Simulation summary

Calculations on Mg⁺ production from gas-phase MgI⁺ by loss of atomic iodine with ωB97M-V//ωB97X-D3(BJ) (remark: not checked against measurements) yield a dissociation energy D_0 of 2.01 eV.

Calculations on interfacial H in the Rh(111)/Si<sub>3</sub>N<sub>4</sub>(0001) coincidence interface (beta polymorph of Si<sub>3</sub>N<sub>4</sub>) (one solute atom per 1.56 nm², matched at 25:3 surface cells, rotated by 30°, Si3N4 strained by 2% and 2%) with r²SCAN (remark: not checked against measurements; an idealized interface, with no sites tried inside the Si3N4; the host has moments that may be an artifact) yield an E<sub>seg</sub>^FS, interstitial solute from bulk Rh to the Rh fracture surface (negative = bound) of -0.86 eV.

Calculations on the reaction HfI4 → HfI4* (between the inhibitors) at a full inhibitor layer of (dimethylamino)trimethylsilane (bound by SiMe3(NMe2) → SiC5H14N* + ½ H2; 2.0 per nm²) on bare (110) face of tungsten (1.48 nm² cell) with rev-vdW-DF2//r²SCAN+rVV10 (remark: not checked against measurements; the inhibitors move aside, over an unknown barrier; the top may be a constrained point on the way into the layer) yield a ΔE‡ relative to the separated reactants of -0.24 eV and a reaction barrier from the adsorbed state of 0.17 eV.

With HSE06-D3(BJ)//r²SCAN+rVV10, we obtain for the reaction RuO4 → RuO4* (in which the surface's Si-N bond parts) at a full inhibitor layer of butylamine (bound by BuNH2 → C4H11N*; 1.7 per nm²), less one molecule per cell, on amorphous Si<sub>3</sub>N<sub>4</sub>, surface groups: 4.3 NH<sub>2</sub>/nm² + 4.3 NH/nm² (1.16 nm² cell) (remark: not checked against measurements; its edge-sharing tetrahedra may be unusually reactive; one patch of a glass that a learned potential made; other bonds change too; the slab has a lower form) an energy change of reaction from isolated reactants to adsorbed products of -1.12 eV.